With r2SCAN+D3(BJ), we obtain for HfZrS₄ (C2/m, no. 12) a mean spacing of the layers of 5.851 Å.
Calculations on W2Se3Te (C2/m) with rev-vdW-DF2 yield a mean spacing of the layers of 6.717 Å.
With PBE+D3(BJ), we obtain for a sheet of SnCuO2 (P4mm) (2 layers) (remark: doubtful) a mean spacing of the layers of 4.374 Å.
With r2SCAN+D3(BJ), we obtain for NbSnS₃Se (Cm, no. 8) a mean spacing of the layers of 5.860 Å.
With PBE+D3(BJ), we obtain for TaNbWSe₄S₂ (Cm, no. 8) a mean spacing of the layers of 6.205 Å.
With PBE+D3(BJ), we obtain for Sn₄Se₃S₅ (Cm, no. 8) a mean spacing of the layers of 5.900 Å.
Calculations on Sn3S2Se4 (Cm) with PBE+D3(BJ) yield a mean spacing of the layers of 5.947 Å.
With PBE+D3(BJ), we obtain for HfZrSe₄ (P2₁/m, no. 11) a mean spacing of the layers of 6.050 Å.
With r2SCAN+rVV10, we obtain for Ge₂Sb₄Se₃Te₅ (Cm, no. 8) a mean spacing of the layers of 13.66 Å.
With rev-vdW-DF2, we obtain for Sn4SSe2Te (Pm) a mean spacing of the layers of 11.67 Å.
With PBE+D3(BJ), we obtain for Hf₃TaSSe₇ (Cm, no. 8) a mean spacing of the layers of 6.052 Å.
Calculations on Ti₂Sn₃S₁₀ (C2/m, no. 12) with PBE+D3(BJ) yield a mean spacing of the layers of 5.699 Å.
Calculations on Bi₅SbTe₉ (Cm, no. 8) with r2SCAN+D3(BJ) yield a mean spacing of the layers of 10.46 Å.
With PBE+D3(BJ), we obtain for PbGeAs₂ (Cm, no. 8) a mean spacing of the layers of 6.353 Å.
Calculations on WMoS₂Te₂ (Cm, no. 8) with r2SCAN+D3(BJ) yield a mean spacing of the layers of 6.528 Å.
With r2SCAN+D3(BJ), we obtain for monoclinic InSe (C2/m) a mean spacing of the layers of 4.465 Å.
With PBE+D3(BJ), we obtain for WMoS₃Se (Pm, no. 6) a mean spacing of the layers of 6.106 Å.
Calculations on HfZr₂TaS₈ (P2, no. 3) with PBE+D3(BJ) yield a mean spacing of the layers of 5.743 Å.
With r2SCAN+D3(BJ), we obtain for SnGeSe4 (P2/m) a mean spacing of the layers of 6.163 Å.
Calculations on HfSSe (C2/m, no. 12) with r2SCAN+D3(BJ) yield a mean spacing of the layers of 6.064 Å.
With rev-vdW-DF2, we obtain for SnGeBi₄Te₈ (C2/m, no. 12) a mean spacing of the layers of 13.86 Å.
With r2SCAN+D3(BJ), we obtain for HfPtS₄ (C2/m, no. 12) a mean spacing of the layers of 5.853 Å.
With PBE+D3(BJ), we obtain for BiVS₂Se₂ (Pm, no. 6) a mean spacing of the layers of 5.466 Å.
Calculations on Bi₂Sb₄Se₂Te₇ (Cm, no. 8) with PBE+D3(BJ) yield a mean spacing of the layers of 9.901 Å.
With PBE+D3(BJ), we obtain for HfZrSe₆ (Pm, no. 6) a mean spacing of the layers of 9.252 Å.
With rVV10, we obtain for SnGeF₄ (P2₁, no. 4) a mean spacing of the layers of 8.041 Å.
With PBE+D3(BJ), we obtain for Mo₂V₂Se₃Te₅ (Pm, no. 6) a mean spacing of the layers of 12.64 Å.
Calculations on AlCl₃ (C2/m, no. 12) with r2SCAN+D3(BJ) yield a mean spacing of the layers of 5.800 Å.
With PBE+D3(BJ), we obtain for an ultrathin sheet of ZrPtP₂F₂ (Pm, no. 6) (2 monolayers) (remark: doubtful) a mean spacing of the layers of 6.596 Å.
Calculations on Mg₂SnBr₆ (C2/m, no. 12) with PBE+D3(BJ) yield a mean spacing of the layers of 6.359 Å.
With PBE+D3(BJ), we obtain for Bi2Sb2Se3Te3 (Pm) a mean spacing of the layers of 9.832 Å.
Calculations on CdZnCl₄ (C2/m, no. 12) with PBE+D3(BJ) yield a mean spacing of the layers of 5.814 Å.